* Mg2ZnO3 [P-3m1], +2% biaxial strain in the (0001) plane: HSE03 calculated smallest direct gap 4.583 eV